DFT results

- amorphous In-Ga-Zn oxide (In:Ga:Zn = 1:2:1), O atom (bonded to 1 In and 2 Ga; 3.91 Å from the defect) at interstitial H (charge +1; as a hydroxyl; nearest metals Zn at 2.4 Å, In at 2.6 Å, In at 2.6 Å, Ga at 2.9 Å and Ga at 3.0 Å): HSE06 on r²SCAN geometries (remark: such values missed their lab check; a learned potential made the glass) electric quadrupole coupling constant C_Q of the O-17 nucleus 5.33 MHz
- MeCHO adsorbed on W(110), with half a layer of O in threefold hollows (2×1), coverage 0.88 per nm², intact: rev-vdW-DF2 shortest O(adsorbate)-W(surface) bond length 2.08 angstrom
- gaseous Ru(MeCp)(dmpd)⁻, doublet, rearranged, anion of: (2,4-dimethylpentadienyl)(methylcyclopentadienyl)ruthenium: ωB97X-D3(BJ) (remark: the ion is at best metastable) Hirshfeld charge of the ruthenium atom 0.27 e, Ru Hirshfeld spin population 0.69
- a-InGaZnO (In:Ga:Zn = 1:1:4), O atom (bonded to 4 Zn at 1.97 to 2.08 Å), defect-free, melt-quenched sample 1: LAK on r²SCAN geometries (remark: such values missed their lab check; a learned potential made the glass) electric quadrupole coupling constant C_Q of the O-17 nucleus -2.35 MHz
- the gas-phase reaction Ni(acac)2 → Ni(acac)(CH3) + CH3C(O)CHCO, acac: acetylacetonate: optB88-vdW//PBE0-D3(BJ) (remark: not checked against measurements; a ground state's spin is unsure) ΔH$_r$(T = 298 K) 314.1 kJ mol⁻¹
- amorphous indium-gallium oxide (3:1 In:Ga), O atom (neighbours In at 2.04 Å (which has 5 O), In at 2.13 Å (6 O), In at 2.14 Å (6 O), Ga at 2.34 Å (4 O); 2.54 Å from the defect) at an O vacancy holding two H (charge 0; as two H on metals; the missing O was bonded to 1 In and 2 Ga; nearest metals Ga at 1.9 Å, Ga at 2.0 Å, In at 2.3 Å, In at 3.2 Å and Ga at 3.2 Å): HSE06 ΔSCF on r²SCAN geometries (remark: not checked against measurements; a learned potential made the glass) oxygen 1s core-level binding energy minus its mean value in the film without defects -0.13 eV
- solid In(iPr-guan)3, molecular crystal, SG P$\bar{1}$, 2 f.u./primitive cell: r²SCAN+rVV10//rev-vdW-DF2 (remark: the same calculation in rev-vdW-DF2 missed its lab check on differences between like compounds; melting and decomposition are ignored) log₁₀[p$_{vap}$(25 °C)/Pa] -9.2, log₁₀[p$_{vap}$(150 °C)/Pa] -1.1, log₁₀[p$_{vap}$(200 °C)/Pa] 0.9, log₁₀[p$_{vap}$(250 °C)/Pa] 2.5, sublimation temperature at 1 Torr vapor pressure 509 K
- InGaZnO4 (P2/m), Hf on In's site next to interstitial F, Ga and Zn ordered in rows, charge 0, on the In site with 6 O at 2.17 to 2.23 Å: r2SCAN meta-GGA mean QTAIM charge q(O) of 3 atoms 3.1 Å from the centre of the defect -1.29 e, mean QTAIM charge q(O) of 2 atoms 3.4 Å from the centre of the defect -1.30 e, Q_Ga (Bader, single atom at r = 3.4 Å from the defect centre) 1.95 e, mean QTAIM charge q(O) of 2 atoms 4.4 Å from the centre of the defect -1.30 e, Q_Ga (Bader, single atom at r = 4.7 Å from the defect centre) 1.89 e, Q_O (Bader, single atom at r = 4.9 Å from the defect centre) -1.30 e